DFT results

fcc Cu Σ3(112)[1-10] symmetrical tilt grain boundary with Mg solute, X_Cu substitutional at the GB, distance to GB plane 2.5 Å, one X atom per 0.63 nm²
functional: r2SCAN
remark: this method missed its lab check
E_seg relative to a substitutional site in bulk Cu (negative if bound): -0.07 eV